First-principles data

Calculations on an N vacancy with added H near the interface of SiO2 on GaN(1-100) (0.5 Å into the GaN from interface 1) with DFT-r2SCAN (remark: one site in one model; the defect moves or rebonds away from this site; includes a wider rearrangement of the stack; the passivant doesn't stay bonded at the defect; its depth differs with its charge; not checked against measurements) yield a binding energy of H relative to an interstitial H 5.7 Å into the GaN, EF at the VBM of GaN (positive = bound) of -0.01 eV.